With RPBE, we obtain for Zr migration along the Σ5 (210)[001] symmetric tilt grain boundary in fcc Cu (remark: the same calculation in r2SCAN missed its lab check) a segregation energy from its most stable site in bulk Cu (negative if bound) of -1.14 eV.